Relaxed structures from a DFT study of Ti on Si's site at the 90° Shockley partial in Si (Fd-3m)

They can include metastable forms and reference structures, such as a clean host or a free molecule. Learned potentials proposed many of the starting structures, and made any amorphous part.

The defect in the dipole's cell (Si575Ti, charge +2), relaxed in r2SCAN:
576
Lattice="18.8433 -18.9121 -0.0004 21.0148 18.9121 -0.0003 0 0 15.3992" pbc="T T T"
Si 16.452 -12.986 0.045
Si 23.082 -12.992 0.046
Si 18.669 -12.206 0.04
Si 25.258 -12.158 0.038
Si 11.943 -9.824 0.031
Si 18.631 -9.844 -0.002
Si 14.177 -9.032 -0.002
Si 9.705 -5.787 0.047
Si 30.76 5.845 0.038
Si 32.978 6.699 0.045
Si 26.265 9.046 0.003
Si 28.499 9.857 0.032
Si 15.159 12.185 0.028
Si 21.756 12.211 0.037
Si 17.338 13.01 0.037
Si 23.973 12.993 0.048
Si 21.007 -16.152 0.1
Si 16.557 -15.348 0.085
Si 7.476 -6.656 0.052
Si 9.694 -3.372 0.068
Si 5.067 -2.751 0.108
Si 31.716 -2.773 0.072
Si 35.355 2.767 0.095
Si 8.649 2.895 0.129
Si 30.809 3.458 0.052
Si 4.345 3.565 0.102
Si 17.227 15.366 0.087
Si 23.868 15.356 0.091
Si 19.412 16.165 0.095
Si 37.935 -0.388 0.183
Si 2.479 0.401 0.189
Si 35.674 0.408 0.234
Si 4.736 -0.395 0.259
Si 31.246 -0.44 0.25
Si 9.089 0.618 0.533
Si 11.359 0.629 1.425
Ti 27.147 -0.961 1.552
Si 15.742 -0.392 1.691
Si 24.61 0.383 1.715
Si 26.365 -5.962 1.846
Si 26.444 -3.63 1.823
Si 13.146 -3.47 1.825
Si 19.877 -3.546 1.835
Si 22.108 -2.751 1.832
Si 15.445 -2.739 1.821
Si 22.369 -0.403 1.784
Si 18.003 0.398 1.756
Si 18.292 2.748 1.816
Si 25.013 2.726 1.82
Si 11.779 2.911 1.783
Si 27.339 3.435 1.809
Si 20.529 3.55 1.829
Si 13.994 3.598 1.801
Si 14.057 5.938 1.842
Si 15.292 -9.832 1.929
Si 21.941 -9.848 1.921
Si 28.52 -9.794 1.865
Si 17.522 -9.055 1.919
Si 24.141 -9.049 1.912
Si 30.73 -6.778 1.856
Si 17.551 -6.691 1.879
Si 24.149 -6.705 1.874
Si 13.083 -5.85 1.88
Si 19.781 -5.907 1.871
Si 32.896 -5.933 1.939
Si 28.699 -2.862 1.853
Si 27.36 5.83 1.876
Si 20.64 5.912 1.868
Si 16.262 6.709 1.864
Si 22.874 6.696 1.877
Si 9.688 6.801 1.86
Si 16.281 9.057 1.902
Si 22.906 9.061 1.918
Si 11.905 9.816 1.862
Si 25.138 9.84 1.93
Si 18.48 9.858 1.914
Si 17.691 -16.14 2.018
Si 19.894 -15.353 2.017
Si 13.093 -13.004 1.978
Si 19.782 -12.994 1.971
Si 15.32 -12.205 1.966
Si 21.984 -12.204 1.965
Si 10.817 -9.02 1.957
Si 10.826 -6.617 1.961
Si 6.321 -5.888 1.981
Si 32.804 -3.586 1.983
Si 6.244 -3.515 2.02
Si 34.957 -2.744 2.011
Si 8.466 -2.649 2.029
Si 31.96 2.69 2.018
Si 5.44 2.766 2.038
Si 34.186 3.535 2.014
Si 7.571 3.659 2.042
Si 7.508 5.991 1.97
Si 29.608 6.633 1.953
Si 29.613 9.036 1.958
Si 18.438 12.216 1.955
Si 25.111 12.214 1.967
Si 20.64 13.003 1.966
Si 20.526 15.362 2.01
Si 22.73 16.149 2.022
Si 1.405 -0.402 2.107
Si 34.512 -0.406 2.138
Si 39.011 0.41 2.099
Si 5.805 0.419 2.207
Si 32.18 0.324 2.259
Si 8.085 -0.313 2.393
Si 12.373 -0.303 3.419
Si 28.008 0.344 3.476
Si 14.667 0.408 3.593
Si 25.408 -2.753 3.736
Si 12.022 -2.645 3.742
Si 19.064 -0.398 3.695
Si 25.652 -0.385 3.692
Si 21.313 0.412 3.708
Si 15.002 2.752 3.719
Si 21.62 2.762 3.75
Si 17.224 3.542 3.743
Si 23.89 3.54 3.745
Si 10.777 3.759 3.733
Si 18.633 -9.842 3.849
Si 25.223 -9.831 3.843
Si 20.849 -9.053 3.841
Si 27.42 -9.055 3.794
Si 14.166 -9.045 3.85
Si 14.193 -6.664 3.81
Si 20.874 -6.692 3.802
Si 27.424 -6.735 3.786
Si 29.648 -6.074 3.786
Si 16.445 -5.901 3.798
Si 23.09 -5.896 3.796
Si 29.637 -3.777 3.773
Si 16.542 -3.537 3.755
Si 23.183 -3.539 3.754
Si 18.8 -2.751 3.758
Si 28.388 2.677 3.785
Si 17.329 5.901 3.784
Si 23.986 5.906 3.795
Si 10.781 6.065 3.774
Si 13.002 6.744 3.77
Si 19.545 6.7 3.796
Si 26.243 6.661 3.805
Si 26.264 9.047 3.848
Si 13.001 9.066 3.79
Si 19.575 9.062 3.834
Si 21.792 9.848 3.846
Si 15.194 9.856 3.823
Si 21.006 -16.155 3.95
Si 16.554 -15.35 3.935
Si 16.452 -12.987 3.896
Si 23.081 -12.996 3.897
Si 18.669 -12.205 3.89
Si 25.257 -12.165 3.89
Si 11.928 -9.843 3.882
Si 7.476 -6.655 3.901
Si 9.706 -5.786 3.897
Si 9.694 -3.371 3.918
Si 35.352 2.764 3.944
Si 30.726 3.393 3.913
Si 30.717 5.806 3.896
Si 32.949 6.671 3.898
Si 28.498 9.859 3.882
Si 15.152 12.198 3.86
Si 21.756 12.211 3.885
Si 17.335 13.012 3.881
Si 23.973 12.993 3.896
Si 17.22 15.367 3.927
Si 23.869 15.355 3.938
Si 19.406 16.164 3.937
Si 31.752 -2.864 3.955
Si 5.068 -2.751 3.957
Si 37.901 -0.392 4.007
Si 2.48 0.399 4.037
Si 35.622 0.398 4.044
Si 8.651 2.896 3.979
Si 4.343 3.562 3.952
Si 4.737 -0.396 4.108
Si 31.255 -0.588 4.31
Si 9.091 0.618 4.382
Si 29.012 -0.618 5.303
Si 11.361 0.63 5.275
Si 15.738 -0.392 5.545
Si 22.376 -0.384 5.633
Si 17.997 0.4 5.614
Si 24.616 0.434 5.623
Si 11.78 2.912 5.633
Si 28.521 -9.799 5.718
Si 30.74 -6.797 5.72
Si 17.553 -6.689 5.728
Si 24.157 -6.7 5.725
Si 13.081 -5.851 5.73
Si 19.785 -5.902 5.722
Si 26.36 -5.929 5.699
Si 26.424 -3.591 5.67
Si 13.144 -3.47 5.676
Si 19.893 -3.541 5.684
Si 28.634 -2.903 5.656
Si 15.442 -2.739 5.674
Si 22.129 -2.737 5.681
Si 18.292 2.75 5.666
Si 24.977 2.772 5.684
Si 27.277 3.506 5.706
Si 13.995 3.599 5.651
Si 20.531 3.551 5.679
Si 14.057 5.939 5.692
Si 20.639 5.912 5.718
Si 27.34 5.879 5.747
Si 16.262 6.712 5.71
Si 22.874 6.695 5.725
Si 9.688 6.798 5.711
Si 16.28 9.06 5.744
Si 11.908 9.801 5.72
Si 13.089 -13.011 5.826
Si 19.782 -12.995 5.82
Si 15.316 -12.206 5.814
Si 21.983 -12.203 5.814
Si 15.291 -9.834 5.778
Si 21.942 -9.847 5.771
Si 17.522 -9.054 5.768
Si 10.814 -9.02 5.808
Si 24.139 -9.044 5.762
Si 10.825 -6.617 5.811
Si 32.913 -5.969 5.802
Si 6.321 -5.888 5.831
Si 7.509 5.988 5.821
Si 29.599 6.639 5.811
Si 29.611 9.041 5.81
Si 22.905 9.061 5.766
Si 25.138 9.84 5.778
Si 18.48 9.857 5.762
Si 18.437 12.215 5.801
Si 25.11 12.213 5.815
Si 20.64 13.002 5.813
Si 17.69 -16.142 5.865
Si 19.893 -15.353 5.865
Si 32.844 -3.635 5.863
Si 6.244 -3.516 5.869
Si 34.978 -2.751 5.868
Si 8.466 -2.649 5.879
Si 1.394 -0.404 5.945
Si 38.993 0.405 5.928
Si 31.955 2.668 5.864
Si 5.441 2.765 5.887
Si 34.179 3.529 5.857
Si 7.572 3.657 5.891
Si 20.525 15.362 5.855
Si 22.729 16.147 5.868
Si 34.59 -0.405 6.016
Si 5.808 0.418 6.055
Si 8.087 -0.313 6.241
Si 32.301 0.321 6.173
Si 12.371 -0.302 7.27
Si 28.051 0.318 7.308
Si 14.664 0.41 7.446
Si 19.071 -0.396 7.548
Si 25.76 -0.397 7.47
Si 27.422 -9.049 7.643
Si 27.424 -6.728 7.627
Si 29.643 -6.05 7.627
Si 16.448 -5.9 7.648
Si 23.094 -5.888 7.643
Si 29.647 -3.745 7.6
Si 16.547 -3.536 7.603
Si 23.198 -3.53 7.608
Si 18.807 -2.749 7.605
Si 25.418 -2.739 7.584
Si 12.021 -2.644 7.593
Si 21.322 0.415 7.566
Si 28.405 2.662 7.61
Si 15.003 2.754 7.57
Si 21.612 2.766 7.608
Si 17.226 3.545 7.595
Si 23.872 3.555 7.617
Si 10.775 3.758 7.583
Si 17.329 5.905 7.634
Si 10.781 6.063 7.626
Si 13.002 6.738 7.624
Si 19.547 6.699 7.648
Si 13.005 9.057 7.647
Si 16.454 -12.985 7.743
Si 23.083 -12.994 7.745
Si 18.671 -12.201 7.738
Si 25.258 -12.161 7.738
Si 11.93 -9.843 7.731
Si 18.636 -9.839 7.698
Si 25.225 -9.827 7.691
Si 14.167 -9.044 7.699
Si 20.851 -9.049 7.69
Si 14.195 -6.663 7.659
Si 20.88 -6.689 7.651
Si 9.705 -5.785 7.747
Si 30.721 5.804 7.744
Si 23.977 5.918 7.654
Si 26.229 6.686 7.674
Si 32.951 6.671 7.746
Si 19.575 9.061 7.684
Si 26.258 9.063 7.707
Si 15.202 9.838 7.678
Si 21.793 9.846 7.696
Si 28.496 9.863 7.734
Si 15.168 12.173 7.719
Si 21.756 12.209 7.734
Si 17.344 13.005 7.734
Si 23.974 12.988 7.747
Si 21.008 -16.154 7.796
Si 16.558 -15.346 7.782
Si 7.475 -6.652 7.752
Si 9.693 -3.371 7.769
Si 31.776 -2.878 7.807
Si 5.066 -2.752 7.805
Si 35.358 2.764 7.791
Si 8.649 2.895 7.83
Si 30.735 3.39 7.76
Si 4.345 3.564 7.8
Si 17.238 15.36 7.782
Si 23.868 15.352 7.787
Si 19.419 16.162 7.789
Si 37.938 -0.391 7.867
Si 2.479 0.399 7.874
Si 35.68 0.406 7.914
Si 4.735 -0.397 7.951
Si 31.327 -0.6 8.188
Si 9.088 0.617 8.234
Si 11.357 0.63 9.126
Si 29.074 -0.613 9.159
Si 15.739 -0.392 9.395
Si 24.689 0.409 9.416
Si 26.369 -5.922 9.546
Si 26.437 -3.584 9.512
Si 13.146 -3.47 9.525
Si 19.897 -3.537 9.533
Si 28.652 -2.894 9.502
Si 15.446 -2.738 9.522
Si 22.132 -2.733 9.527
Si 22.423 -0.384 9.473
Si 17.999 0.4 9.464
Si 18.292 2.751 9.52
Si 24.988 2.754 9.531
Si 11.779 2.911 9.483
Si 27.288 3.486 9.545
Si 13.994 3.598 9.503
Si 20.53 3.552 9.539
Si 14.058 5.937 9.546
Si 15.294 -9.831 9.627
Si 21.946 -9.843 9.619
Si 28.52 -9.794 9.567
Si 17.525 -9.051 9.617
Si 24.143 -9.038 9.609
Si 30.737 -6.782 9.563
Si 17.557 -6.687 9.577
Si 24.164 -6.693 9.571
Si 32.921 -5.981 9.65
Si 13.082 -5.85 9.579
Si 19.789 -5.898 9.57
Si 20.639 5.913 9.573
Si 27.347 5.865 9.59
Si 16.263 6.709 9.564
Si 22.873 6.698 9.587
Si 9.687 6.801 9.561
Si 16.283 9.056 9.603
Si 22.904 9.063 9.622
Si 11.905 9.813 9.566
Si 25.138 9.837 9.643
Si 18.482 9.854 9.614
Si 17.7 -16.138 9.711
Si 19.9 -15.349 9.713
Si 13.095 -13.007 9.674
Si 19.787 -12.991 9.668
Si 15.321 -12.203 9.663
Si 21.986 -12.199 9.663
Si 10.815 -9.019 9.657
Si 10.826 -6.616 9.66
Si 6.319 -5.887 9.682
Si 32.862 -3.653 9.711
Si 6.242 -3.515 9.719
Si 34.991 -2.754 9.717
Si 8.463 -2.649 9.729
Si 31.969 2.668 9.713
Si 5.438 2.765 9.737
Si 34.189 3.534 9.704
Si 7.569 3.658 9.741
Si 7.508 5.99 9.67
Si 29.603 6.637 9.658
Si 29.612 9.04 9.658
Si 18.442 12.21 9.653
Si 25.11 12.212 9.673
Si 20.644 12.999 9.665
Si 20.532 15.358 9.708
Si 22.734 16.147 9.719
Si 1.418 -0.402 9.795
Si 39.032 0.413 9.777
Si 34.632 -0.403 9.866
Si 5.8 0.417 9.904
Si 32.357 0.328 10.034
Si 8.081 -0.314 10.091
Si 12.37 -0.303 11.12
Si 28.099 0.321 11.179
Si 25.798 -0.401 11.298
Si 14.663 0.408 11.295
Si 25.425 -2.737 11.427
Si 12.021 -2.645 11.441
Si 19.084 -0.396 11.391
Si 21.342 0.407 11.401
Si 15.001 2.752 11.421
Si 17.223 3.543 11.446
Si 10.775 3.76 11.433
Si 18.639 -9.835 11.547
Si 25.226 -9.824 11.539
Si 14.17 -9.041 11.547
Si 20.854 -9.046 11.538
Si 27.422 -9.042 11.494
Si 14.196 -6.661 11.508
Si 20.884 -6.686 11.499
Si 27.425 -6.72 11.476
Si 29.645 -6.041 11.476
Si 16.449 -5.898 11.496
Si 23.098 -5.885 11.489
Si 29.654 -3.736 11.453
Si 16.55 -3.534 11.453
Si 23.204 -3.527 11.452
Si 18.811 -2.749 11.454
Si 28.424 2.661 11.455
Si 21.628 2.759 11.46
Si 23.896 3.542 11.47
Si 17.328 5.902 11.487
Si 23.987 5.906 11.507
Si 10.78 6.065 11.475
Si 26.25 6.644 11.539
Si 13 6.745 11.473
Si 19.544 6.7 11.5
Si 13.001 9.068 11.495
Si 19.575 9.062 11.537
Si 15.199 9.845 11.533
Si 21.006 -16.153 11.648
Si 16.571 -15.34 11.629
Si 16.462 -12.979 11.591
Si 23.082 -12.993 11.595
Si 18.677 -12.197 11.587
Si 25.258 -12.159 11.588
Si 11.932 -9.839 11.579
Si 7.475 -6.655 11.601
Si 9.704 -5.786 11.596
Si 9.693 -3.371 11.618
Si 31.794 -2.887 11.642
Si 35.376 2.772 11.635
Si 30.75 3.399 11.604
Si 30.728 5.809 11.591
Si 32.957 6.676 11.594
Si 26.268 9.036 11.564
Si 21.791 9.848 11.551
Si 28.498 9.859 11.583
Si 15.165 12.182 11.58
Si 21.755 12.211 11.589
Si 17.345 13.002 11.583
Si 23.972 12.994 11.6
Si 17.238 15.355 11.635
Si 23.868 15.356 11.641
Si 19.421 16.161 11.64
Si 5.066 -2.75 11.658
Si 37.975 -0.388 11.707
Si 2.477 0.4 11.735
Si 35.739 0.419 11.744
Si 8.649 2.896 11.679
Si 4.344 3.565 11.651
Si 4.734 -0.395 11.808
Si 31.381 -0.606 12.012
Si 9.086 0.618 12.082
Si 29.17 -0.58 13.027
Si 11.357 0.629 12.975
Si 15.742 -0.393 13.242
Si 24.684 0.419 13.211
Si 28.65 -2.853 13.342
Si 22.423 -0.391 13.32
Si 18.004 0.398 13.306
Si 11.777 2.911 13.333
Si 28.521 -9.792 13.415
Si 30.733 -6.771 13.416
Si 17.558 -6.684 13.426
Si 24.165 -6.69 13.419
Si 13.083 -5.85 13.428
Si 19.79 -5.899 13.418
Si 26.368 -5.905 13.393
Si 26.437 -3.561 13.364
Si 13.145 -3.47 13.374
Si 19.902 -3.538 13.383
Si 15.444 -2.739 13.37
Si 22.142 -2.742 13.378
Si 18.293 2.748 13.367
Si 25.02 2.749 13.392
Si 27.353 3.396 13.446
Si 20.531 3.549 13.382
Si 13.992 3.599 13.351
Si 14.056 5.939 13.393
Si 20.64 5.91 13.421
Si 16.261 6.71 13.415
Si 22.875 6.692 13.433
Si 9.688 6.803 13.411
Si 11.904 9.822 13.418
Si 13.108 -12.993 13.522
Si 19.784 -12.992 13.52
Si 15.331 -12.195 13.511
Si 21.985 -12.2 13.513
Si 15.298 -9.825 13.476
Si 21.946 -9.843 13.468
Si 10.817 -9.02 13.506
Si 17.528 -9.049 13.466
Si 24.144 -9.036 13.457
Si 10.826 -6.617 13.509
Si 32.913 -5.958 13.51
Si 6.32 -5.888 13.532
Si 32.001 2.692 13.546
Si 34.211 3.551 13.546
Si 27.371 5.805 13.464
Si 7.508 5.992 13.519
Si 29.61 6.635 13.509
Si 29.613 9.037 13.506
Si 16.281 9.057 13.454
Si 22.906 9.059 13.471
Si 25.138 9.839 13.484
Si 18.48 9.857 13.465
Si 18.439 12.214 13.507
Si 25.111 12.213 13.518
Si 20.641 13.003 13.518
Si 17.693 -16.139 13.567
Si 19.896 -15.351 13.566
Si 32.835 -3.623 13.581
Si 6.243 -3.515 13.57
Si 34.983 -2.755 13.563
Si 8.465 -2.649 13.579
Si 39.012 0.41 13.648
Si 5.439 2.766 13.587
Si 7.57 3.66 13.591
Si 20.528 15.363 13.562
Si 22.731 16.15 13.573
Si 1.406 -0.4 13.657
Si 34.701 -0.396 13.68
Si 5.803 0.419 13.757
Si 32.473 0.364 13.81
Si 8.084 -0.313 13.942
Si 12.372 -0.304 14.968
Si 25.662 -0.441 15.115
Si 14.665 0.408 15.141
Si 19.082 -0.397 15.237
Si 21.339 0.409 15.245
Si 27.424 -9.042 15.342
Si 20.866 -6.704 15.35
Si 27.43 -6.718 15.313
Si 29.643 -6.016 15.328
Si 16.452 -5.896 15.346
Si 23.079 -5.918 15.341
Si 29.612 -3.705 15.305
Si 23.165 -3.572 15.321
Si 16.548 -3.533 15.301
Si 25.367 -2.778 15.288
Si 18.808 -2.749 15.3
Si 12.022 -2.645 15.291
Si 28.918 0.158 15.305
Si 28.59 2.565 15.342
Si 15.001 2.752 15.268
Si 21.623 2.759 15.304
Si 17.224 3.542 15.293
Si 23.891 3.533 15.312
Si 10.775 3.759 15.283
Si 17.329 5.901 15.335
Si 10.78 6.064 15.324
Si 13 6.743 15.321
Si 19.544 6.7 15.347
Si 13.001 9.065 15.341
Si 25.226 -9.822 15.388
Si 20.845 -9.06 15.389
Si 14.2 -6.655 15.358
Si 23.988 5.901 15.353
Si 26.244 6.659 15.366
Si 19.575 9.062 15.386
Si 15.197 9.846 15.382
Si 21.792 9.848 15.397
